DFT (r2SCAN) gives β-phase Ga₂O₃ (C2/m) doped on Ga sites to Sn/(Sn + Ga) = 1.67 at.% (6.3×10²⁰ Sn atoms/cm³) (ordered array of neutral impurities, 6 nearest-neighbor O, pure host's r2SCAN lattice, local symmetry Cs, spin-orbit coupling neglected) (remark: not checked against measurements) an EF − E_CBM of the pure host at equal electron concentration with a homogeneous compensating background charge of 0.840 eV.

TASK on r2SCAN geometries predicts that F-43m InAs containing 2.8×10²⁰ cm⁻³ of Te_As defects (1.56% of As sites) (neutral dopant repeated periodically, cell clamped at the dopant-free r2SCAN+rVV10 lattice, SO coupling ignored) (remark: not checked against measurements; the sampled k-points may miss some valleys) has a Fermi level position above the CBM of 1.122 eV.

TASK on r2SCAN geometries predicts that heavily As-doped Si₃Ge (P-4m2) with 0.694% substitution on the Si sublattice (2.5×10²⁰ cm⁻³) (ordered alloy, periodic array of neutral dopants, site beside 2 Si and 2 Ge, at the undoped r2SCAN lattice, site symmetry mm2, no spin-orbit coupling) (remark: not checked against measurements; another form is close in energy, and other methods may prefer it; the sampled k-points may miss some valleys) has an EF − E_CBM of the pure host at equal electron concentration with a homogeneous compensating background charge of 0.299 eV.

HSE06 on r2SCAN geometries gives β-Ga2O3 (C2/m) with Zr on 8.33% of the Ga sites (3.2×10²¹ cm⁻³) (periodic array of neutral dopants, site beside 6 O, at the undoped r2SCAN lattice, no spin-orbit coupling) (remark: not checked against measurements; the Fermi level is uncertain) a Fermi level position above the CBM of 1.819 eV.

DFT (r2SCAN) gives the R3m phase of InGaZnO₄ with germanium impurities occupying 6.25% of the gallium lattice sites (7.7×10²⁰ per cm³) (Ga and Zn ordered into separate layers, periodic impurities in the neutral charge state, lattice vectors from r2SCAN before doping, SOC off) (remark: not checked against measurements) a rigid-band Fermi level above the CBM of the pristine host at the same electron density of 1.000 eV and a N(EF) of the undoped host with rigid bands filled to the same electron concentration of 1.5e+21 per eV per cm³.

TASK on r2SCAN geometries predicts that the R3m phase of InGaZnO₄ with niobium impurities occupying 6.25% of the zinc lattice sites (7.7×10²⁰ per cm³) (Ga and Zn ordered into separate layers, periodic impurities in the neutral charge state, lattice vectors from r2SCAN before doping, SOC off) (remark: not checked against measurements; dopant states pin the Fermi level, so the carrier count is an estimate) has a Fermi level position above the CBM of 1.012 eV.

LAK on r2SCAN geometries gives diamond-structure Si (Fd-3m) in which Te replaces 0.781% of the atoms (N_Te = 3.9×10²⁰ cm⁻³) (neutral dopants in a periodic supercell, undoped r2SCAN lattice parameters, without SOC) (remark: not checked against measurements) an EF − E_CBM of the pure host at equal electron concentration with a homogeneous compensating background charge of 0.233 eV.

DFT (r2SCAN) predicts that SnO₂ (P42/mnm) heavily doped with H to 1.1×10²¹ cm⁻³ (2.08% substitution of O) (neutral dopants in a periodic supercell, undoped r2SCAN lattice parameters, without SOC) (remark: not checked against measurements) has a rigid-band Fermi level above the CBM of the pristine host at the same electron density of 1.293 eV and a N(EF) of the undoped host with rigid bands filled to the same electron concentration of 1.8e+21 per eV per cm³.

TASK on r2SCAN geometries gives Si3Ge (P-4m2) with As on 2.08% of the Ge sites (2.5×10²⁰ cm⁻³) (ordered alloy, periodic array of neutral dopants, at the undoped r2SCAN lattice, no spin-orbit coupling) (remark: not checked against measurements; the sampled k-points may miss some valleys) a Fermi level position above the CBM of 0.296 eV.

LAK on r2SCAN geometries predicts that zirconium-doped In₂O₃ (Ia-3) with [Zr_In] = 1.9×10²¹ cm⁻³ (6.25% of that sublattice) (neutral dopant in a periodic supercell, site coordinated by 6 O, undoped r2SCAN lattice parameters, site symmetry 2, without SOC) (remark: not checked against measurements; another form is close in energy, and other methods may prefer it) has a rigid-band Fermi level above the CBM of the pristine host at the same electron density of 1.654 eV and a N(EF) of the undoped host with rigid bands filled to the same electron concentration of 2.4e+21 per eV per cm³.

HSE06 on r2SCAN geometries gives heavily doped InGaZnO₄ (R3m) in which 3.1×10²¹ tantalum atoms per cm³ replace 25% of the gallium atoms (Ga and Zn ordered into separate layers, periodic impurities in the neutral charge state, lattice vectors from r2SCAN before doping, SOC off) (remark: not checked against measurements; dopant states pin the Fermi level, so the carrier count is an estimate) a Fermi level position above the CBM of 2.306 eV.

DFT (r2SCAN) gives In-site-doped In₂O₃ (Ia-3) with [Hf]/([Hf] + [In]) = 3.12% (9.5×10²⁰ cm⁻³) (neutral dopant in a periodic supercell, site coordinated by 6 O, undoped r2SCAN lattice parameters, site symmetry 2, without SOC) (remark: not checked against measurements; another form is close in energy, and other methods may prefer it) a rigid-band Fermi level above the CBM of the pristine host at the same electron density of 1.207 eV and a N(EF) of the undoped host with rigid bands filled to the same electron concentration of 1.6e+21 per eV per cm³.

r2SCAN on r2SCAN+rVV10 geometries gives 2H-MoSe2 (P63/mmc) with Cl on 6.25% of the Se sites (2.0×10²¹ cm⁻³) (bulk layered crystal, periodic array of neutral dopants, at the undoped r2SCAN+rVV10 lattice, no spin-orbit coupling) (remark: not checked against measurements; the sampled k-points may miss some valleys) an EF − E_CBM of the pure host at equal electron concentration with a homogeneous compensating background charge of 0.240 eV.

DFT (r2SCAN) gives the Fd-3m germanium host with bismuth impurities at 3.12% occupancy of the Ge site (1.4×10²¹ cm⁻³) (neutral dopants arranged periodically, fixed undoped r2SCAN cell, without spin-orbit interaction, Ec evaluated at L) (remark: not checked against measurements; the Fermi level is uncertain; the sampled k-points may miss some valleys) a Fermi level position above the CBM of 0.499 eV.

HSE06 on r2SCAN geometries gives the P6₃mc phase of ZnO with 2.08% of its zinc atoms replaced by aluminum (8.8×10²⁰ cm⁻³) (neutral dopants in a periodic supercell, undoped r2SCAN lattice parameters, without SOC) (remark: not checked against measurements) a rigid-band Fermi level above the CBM of the pristine host at the same electron density of 1.011 eV and a N(EF) of the undoped host with rigid bands filled to the same electron concentration of 1.7e+21 per eV per cm³.

TASK on r2SCAN geometries predicts that SnO₂ (P42/mnm) heavily doped with Ta to 1.7×10²¹ cm⁻³ (6.25% substitution of Sn) (neutral dopants in a periodic supercell, undoped r2SCAN lattice parameters, without SOC) (remark: not checked against measurements; the band is ill-defined, so it's taken as rigid; the Fermi level is uncertain; dopant states pin the Fermi level, so the carrier count is an estimate) has a Fermi level position above the CBM of 1.278 eV.

TASK on r2SCAN geometries gives Br-doped β-Ga₂O₃ (C2/m, 5.56% of O sites substituted, 3.2×10²¹ cm⁻³) (periodic array of neutral dopants, site beside 3 Ga (1 of them tetrahedral), at the undoped r2SCAN lattice, no spin-orbit coupling) (remark: not checked against measurements; forms that distort the whole host were lower) a Fermi level position above the CBM of 1.637 eV.

TASK on r2SCAN geometries gives In2O3 (Ia-3) with W on 3.12% of the In sites (9.5×10²⁰ cm⁻³) (periodic array of neutral dopants, site beside 6 O, at the undoped r2SCAN lattice, site symmetry 2, no spin-orbit coupling) (remark: not checked against measurements; another form is close in energy, and other methods may prefer it) an EF − E_CBM of the pure host at equal electron concentration with a homogeneous compensating background charge of 1.119 eV.

TASK on r2SCAN geometries predicts that heavily doped InGaZnO₄ (R3m) in which 3.1×10²¹ germanium atoms per cm³ replace 25% of the indium atoms (Ga and Zn ordered into separate layers, periodic impurities in the neutral charge state, lattice vectors from r2SCAN before doping, SOC off) (remark: not checked against measurements) has a rigid-band Fermi level above the CBM of the pristine host at the same electron density of 1.899 eV and a N(EF) of the undoped host with rigid bands filled to the same electron concentration of 3.3e+21 per eV per cm³.

DFT (r2SCAN) predicts that Ga-doped ZnO (P63mc, 6.25% of Zn sites substituted, 2.6×10²¹ cm⁻³) (neutral dopants in a periodic supercell, undoped r2SCAN lattice parameters, without SOC) (remark: not checked against measurements) has a rigid-band Fermi level above the CBM of the pristine host at the same electron density of 1.769 eV and a N(EF) of the undoped host with rigid bands filled to the same electron concentration of 3.3e+21 per eV per cm³.

HSE06 on r2SCAN geometries gives Zr-doped ZnO (P63mc, 6.25% of Zn sites substituted, 2.6×10²¹ cm⁻³) (neutral dopants in a periodic supercell, undoped r2SCAN lattice parameters, without SOC) (remark: not checked against measurements) an EF − E_CBM of the pure host at equal electron concentration with a homogeneous compensating background charge of 2.627 eV.

DFT (r2SCAN) gives 4H-SiC (P63mc) with Sb on 0.781% of the Si sites (3.8×10²⁰ cm⁻³) (periodic array of neutral dopants, site beside 4 C (hexagonal), at the undoped r2SCAN lattice, site symmetry 3m, no spin-orbit coupling) (remark: not checked against measurements; another form is close in energy, and other methods may prefer it) a rigid-band Fermi level above the CBM of the pristine host at the same electron density of 0.212 eV and a N(EF) of the undoped host with rigid bands filled to the same electron concentration of 4e+21 per eV per cm³.

TASK on r2SCAN geometries predicts that the R3m phase of InGaZnO₄ with hafnium impurities occupying 4% of the gallium lattice sites (4.9×10²⁰ per cm³) (Ga and Zn ordered into separate layers, periodic impurities in the neutral charge state, lattice vectors from r2SCAN before doping, SOC off) (remark: not checked against measurements) has a Fermi level position above the CBM of 0.706 eV.

LAK on r2SCAN geometries predicts that the R3m phase of InGaZnO₄ with tin impurities occupying 6.25% of the indium lattice sites (7.7×10²⁰ per cm³) (Ga and Zn ordered into separate layers, periodic impurities in the neutral charge state, lattice vectors from r2SCAN before doping, SOC off) (remark: not checked against measurements) has an EF − E_CBM of the pure host at equal electron concentration with a homogeneous compensating background charge of 0.973 eV.